Calculated properties

reaction Ru(acac)2(CO)2* → Ru(acac)(CO)2* + acac* on Ru(10-15) precovered with 5.9 CO per nm², 1.69 nm² cell, acac: acetylacetonate / harmonic transition-state theory on rev-vdW-DF2 (remark: this method missed its lab check on clean surfaces' barriers; any barrier to entering the layer is left out; DFT didn't follow the whole path; may be too fast, as any rise to the separated fragments isn't counted) / log10 of the reactive sticking coefficient at 300 °C, neglecting site blocking by the layer 0.0